Computed values

When the reaction Zr(OCH3)* + 3 F* → Zr vacancy + ZrF3(OCH3)(g) at a top Zr atom (originally bonded to 6 F) on ZrF4 (amorphous) (1.39 nm² cell) is calculated with RPBE//r2SCAN+rVV10 (remark: not checked against measurements; one site of one small amorphous model), the etch product desorption energy is 1.60 eV. We ran r2SCAN+rVV10 on a loss peak (mostly the bend of CH bonded to two C and Ru) in the infrared difference spectrum (after less before, reacting groups only, field normal to the surface, 20 cm-1 line width) of the step O-Ru(C5H5)(CO)2* + H2O → O-Ru(OH)(CO)2* + CpH (earlier: RuCpEt(CO)2 binds at O-H and loses Et as C2H6) on α-cristobalite SiO2(101) surface with 4.9 single silanol groups per nm² (1.6 nm² cell) (remark: not checked against measurements; the product may have lower forms) and found that its infrared (IR) absorption intensity lost per simulation cell, as for one line of the same height is 6.1 km/mol. We ran r2SCAN ΔSCF on a Zn atom (neighbours O at 1.98, 2.02 and 2.05 Å; H at 1.63 Å; nearest metal Ga at 2.90 Å; 1.63 Å from the defect) at interstitial H (charge -1; as H on metal; nearest metals Zn at 1.6 Å, Ga at 1.8 Å, In at 3.1 Å, In at 3.3 Å and In at 3.3 Å) in amorphous In-Ga-Zn oxide (In:Ga:Zn = 3:1:1) (remark: not checked against measurements; a learned potential made the glass; usually not the lowest form at this charge; without the cell's charged background, about 0.2 eV higher per unit of positive charge) and found that its E_B(Zn 2p) − ⟨E_B(Zn 2p, defect-free film)⟩ is 0.06 eV. When the MoO3 model cluster MoO2(OH)-OMoO2OH at the first transition state of its molybdenum–oxygen bond cleavage by H3PO4 in aqueous medium (2 further explicit waters, etchant at 1 mol/L, a path on which the metal first binds the new group; at this point: Mo-O forms and H transfer) is calculated with ωB97M-V/SMD//B3LYP-D4, the Wiberg bond index (WBI) for the Mo-O bond to the departing group is 0.61, the q_IAO(central Mo) is 1.88 e, the leaving-oxygen IAO charge is -0.76 e and the Wiberg bond order (WBO) of the forming molybdenum–oxygen bond is 0.13. When the ligand transfer F* + ZrCl4 → Cl* + ZrFCl3, which hands Cl to a top Zn atom (originally bonded to 4 F and 1 O) on F-terminated wurtzite ZnO(10-10) with 11.9 F/nm² (1.34 nm² cell) is calculated with RPBE//r2SCAN+rVV10 (remark: r2SCAN+rVV10 missed its lab check on barriers; a higher saddle may lie on the way; a more strongly bound state lies off this path; the surface is metastable, as it has a lower form), the overall activation barrier including product desorption (maximum energy increase from any state to a subsequent one) is 0.25 eV. We ran harmonic transition-state theory on optB88-vdW//rev-vdW-DF2 on the surface reaction NH3(ad) → NH2(ad) + H(ad) on ethylbenzene-modified Ru(10-15) (1.8 molecules nm⁻²) (1.69 nm² cell, PhEt: ethylbenzene) (remark: the same calculation in rev-vdW-DF2 missed its lab check on clean surfaces' barriers) and found that its log₁₀ of the forward rate constant k_f (s⁻¹) at 200 °C is 4.2, its log₁₀ of the forward rate constant k_f (s⁻¹) at 300 °C is 5.7, its log₁₀ of the forward rate constant k_f (s⁻¹) at 400 °C is 6.9 and its log10 of the reverse rate constant in s⁻¹ at 300 °C, per site at unit coverages is -1.5. When the encounter complex for gas-phase conversion of RhCl3 and SiH2Cl2 into RhHCl2 and SiHCl3 by ligand exchange (singlet) is calculated with PBE0-D3(BJ)//ωB97X-D3(BJ) (remark: not checked against measurements; a ground state's spin is unsure), the relative enthalpy at 298 K (vs. separated reactants) is -72.8 kJ/mol. When the reaction CH3* + H* → CH4(g) (recombinative desorption) at an atom of a step's edge and a top atom bonded to it (C-CH3 and Si-H) on otherwise hydrogen-covered (0001) face of 4H-SiC with bilayer steps (2.62 nm² cell) is calculated with ωB97M-V//r2SCAN+rVV10 (remark: not checked against measurements), the energy change of reaction, final state = separated products is 1.94 eV.